In-N bond breaking by acid hydrolysis (H3O⁺, aqueous) in the In(OH)F(H2O)-NHIn(OH)2(H2O) cluster model of InN, microsolvated by 3 additional H2O, c(etchant) = 1 mol/L, bond hydrolysis
functional: LC-ωPBE-D3(BJ)/SMD//B3LYP-D4
remark: this method missed its lab check; the change with temperature is unreliable; the metal has fewer neighbors than in many solids, so may react far more easily than its film; the metal may hold too few waters; ωB97M-V's barriers on metals are below measured ones; forms with a further bridge, which can be much lower, were left out
common logarithm of the transition-state theory (TST) rate per bond per second in 1 molar etchant at 80 °C: 1.0
common logarithm of the transition-state theory (TST) rate per bond per second in 1 molar etchant at 160 °C: 3.0